Formula & Space group & Theory & Result \\
\hline
EuRuB4 & Pbam, #55 & r2SCAN meta-GGA & elastic constant C44 177 GPa; elastic constant C55 184 GPa; elastic constant C66 194 GPa \\
Y2Pd5Ga & I4mm & r2SCAN meta-GGA & mean Bader basin volume V_Bader of Y 13.8 Å3; mean Bader basin volume V_Bader of Pd 19.7 Å3; mean Bader basin volume V_Bader of Ga 16.9 Å3 \\
C8H6Cl2O2 & P-1, #2 & r2SCAN+rVV10 & mean Bader basin volume V_Bader of C 9.1 Å3; mean Bader basin volume V_Bader of H 5.8 Å3; mean Bader basin volume V_Bader of O 15.2 Å3; mean Bader basin volume V_Bader of Cl 28.6 Å3 \\
Sr2CaSnH2 & Cmcm, #63 & r2SCAN+rVV10 & energy above the convex hull 18 meV/atom; crystal binding energy relative to isolated atoms 3.11 eV/atom; ρ 3.71 g/cm^3; SOC-corrected formation energy -0.737 eV/atom \\
VNi5Rh6 & Immm, #71 & r2SCAN meta-GGA & V 3d PDOS at EF (states/eV/V atom) 0.64; Ni 3d PDOS at EF (states/eV/Ni atom) 0.98; Rh 4d PDOS at EF (states/eV/Rh atom) 0.87 \\
Pd4BiAs3 & Imm2, #44 & r2SCAN meta-GGA & principal EFG component Vzz at the Bi site -16.1 ×10²¹ V/m²; EFG asymmetry parameter η at the Bi site 0.68; magnitude of the Bi quadrupole coupling constant 164 MHz; max. NQR freq. (Bi) 26.3 MHz \\
CaScMg6 & P-6m2, #187 & r2SCAN meta-GGA & ωp 4.15 eV; RMS Fermi velocity 4.96 ×10⁵ m/s; resistivity–mean free path product (ρλ) 15.1 ×10⁻¹⁶ Ω m²; smallest intraband plasma frequency 3.94 eV; ωp,max 4.25 eV; ρλ along the most favorable axis 15.0 ×10⁻¹⁶ Ω m² \\
La6Ga5Al & Immm, #71 & r2SCAN meta-GGA & 5d-projected electron count per La site in the occupied bands 2.2; occupied La 5d band centre relative to EF -1.89 eV; 4f-projected electron count per La site in the occupied bands 0.2; occupied La 4f band centre relative to EF -0.98 eV; 4s-projected electron count per Ga site in the occupied bands 1.2; occupied Ga 4s band centre relative to EF -5.87 eV \\
CaPtBi & Pnma, #62 & r2SCAN meta-GGA & 5d-projected electron count per Pt site in the occupied bands 9.3; occupied Pt 5d band centre relative to EF -3.13 eV; 6s-projected electron count per Bi site in the occupied bands 1.8; occupied Bi 6s band centre relative to EF -11.50 eV; 6p-projected electron count per Bi site in the occupied bands 3.9; occupied Bi 6p band centre relative to EF -3.33 eV \\
AgHg2GaF8 & C2/m, #12 & r2SCAN meta-GGA & hole effective mass along the a axis 1.4 mₑ; effective hole mass along the ab-plane normal 11 mₑ; effective hole mass parallel to b 43 mₑ \\
NaBaMoN3 & C2/c, #15 & r2SCAN meta-GGA & ΔHf -0.8 eV/atom \\
Ba7AuBi2O2 & I4/mmm, #139 & r2SCAN+rVV10 & g(EF) 0.055 per eV per atom \\